First-principles data

Compound; Space group; System; Method; Cell volume per atom [A^3/atom]
ScAlIr2; P4/mmm; -; LDA; 14.4
TaNbCuAl3; R3m; +1% uniaxial strain along [1-100]; r²SCAN; 15.1